Calculated properties

Calculations on CHCCHCHCCH2C on Ir(100) with rev-vdW-DF2 (remark: this method missed its lab check) yield a formation energy (against CH4(g) and H2(g)) of 5.04 eV.